| Compound | Case | Functional | Remark | Result |
|---|---|---|---|---|
| AlHF2 adsorbed on Ru(0001) | - | rev-vdW-DF2 | this method missed its lab check on binding energies | harmonic free energy of adsorption at 10 Pa (200 °C) -1.15 eV; harmonic free energy of adsorption at 10 Pa (300 °C) -0.90 eV; harmonic free energy of adsorption at 10 Pa (400 °C) -0.66 eV |
| W(110)-(2×1)-O (0.5 ML, threefold hollow sites) | reaction aniline → C6H6N* + H* (by C-H scission, with the H going to the surface's O), 1.13 nm² cell | RPBE//r2SCAN+rVV10 | not checked against measurements | reaction energy (from the separated reactants to the adsorbed products) 1.10 eV |
| polar orthorhombic (Pca21) ZrO2 | (011) film at +3% biaxial strain | DFT (r2SCAN) | not checked against measurements | lattice constant a 5.445 Å; lattice constant b 5.088 Å; lattice constant c 5.131 Å |
| gas-phase dissociation Me2CO → CH3CO + CH3 | parent molecule: acetone | ωB97M-V//ωB97X-D3(BJ) | not checked against measurements | bond dissociation energy at 0 K 3.59 eV |
| alpha-As2Te3 | Cu_As defect, on the 4i site with 6 Te neighbours at a mean 2.87 Å | r2SCAN+rVV10 | this charge state isn't settled | distance from the Cu atom to its nearest neighbour, Te (charge +2) 2.53 Å; displacement of the Cu atom from the lattice site (charge +2) 0.19 Å; distance from the Cu atom to its nearest neighbour, Te (charge -2) 2.49 Å; displacement of the Cu atom from the lattice site (charge -2) 0.70 Å |
| Si4O5N2 in the amorphous state | reaction Si-O + HF → Si-F + H-O of one molecule with one Si-O bond, at one 1.64 Å bond picked for a low transition state, with the attacked Si bonded to 3 O and 1 N, and the leaving O to 2 Si at an angle of 94° to the bond | r2SCAN on r2SCAN+rVV10 geometries | not checked against measurements; a learned potential made the glass | energy of the molecule beside the bond before it reacts (relative to the free gas and the empty glass) -0.40 eV |
| underdense amorphous InGaZnO4 of density 4.75 g/cm³ | O atom (bonded to 2 In and 1 Ga; 2.91 Å from the defect) at interstitial H (charge +1; as a hydroxyl; nearest metals In at 2.6 Å, In at 2.6 Å, Ga at 2.8 Å, Zn at 3.4 Å and In at 3.5 Å) | DFT (r2SCAN) | such values missed their lab check; a learned potential made the glass | quadrupole coupling C_Q of ¹⁷O 5.16 MHz; field-gradient asymmetry η 0.16 |
| wurtzite AlN with Gd on 8.33% of the cation sites | (0001) film at +2% biaxial strain, one quasi-random Al44Gd4N48 cell, lowest unconstrained path found for polarization reversal in 48 formula units | DFT (LDA) | not checked against measurements | switching barrier 67.8 meV per formula unit |
| HCl-mediated In–N bond scission in the InN model cluster InCl2(H2O)-NH2 in water | 3 further explicit waters, etchant at 1 mol/L, its parts already together, a path on which the metal first binds the new group | LC-ωPBE-D3(BJ)/SMD//B3LYP-D4 | this method missed its lab check; the change with temperature is unreliable; the metal has fewer neighbors than in many solids, so may react far more easily than its film; the metal may hold too few waters; ωB97M-V's barriers on metals are below measured ones | log10 of the Eyring rate per bond in s⁻¹ (80 °C, 1 mol/L of preassociated etchant) 5.3 |
| conversion of [NbO(H2PO4)(OH)2(H2O)2] to [NbO(HPO4)(OH)2(H2O)]⁻ in water by H⁺ dissociation coupled with H2O elimination | ligand, in any protonation state: phosphate | PBE0-D3(BJ)/SMD//B3LYP-D4 with 12 explicit outer waters | the same calculation in ωB97M-V/SMD missed its lab check; the method's mean absolute error on like measurements is 2.2 log units | pKa at 25 °C 3.4 |
| BHCl2 adsorbed on Rh(211) | - | r2SCAN+rVV10//rev-vdW-DF2 | the same calculation in rev-vdW-DF2 missed its lab check; some starts fell apart, so it may be short-lived; the slab's lower magnetic state isn't used | adsorption energy (negative if bound) -2.43 eV; formation energy (against HCl(g), BH3(g) and H2(g)) -4.21 eV |
| amorphous HfO2 with 6.7 OH per nm² | reaction O-H* + Ru(EtCp)2 → O-Ru(EtCp)* + EtCpH (Ru(EtCp)2 = bis(ethylcyclopentadienyl)ruthenium) at a full inhibitor layer of acetic acid (bound by AcOH + OH* → C2H3O2* + H2O; 6.7 per nm²), less one molecule per cell,, 1.19 nm² cell | HSE06-D3(BJ)//r2SCAN+rVV10 | not checked against measurements; a surface atom is drawn up, over an unknown barrier; one patch of a glass that a learned potential made; other bonds change too | reaction energy (from the separated reactants to the adsorbed products) 1.66 eV; reaction energy (from the separated reactants to the separated products) 2.65 eV |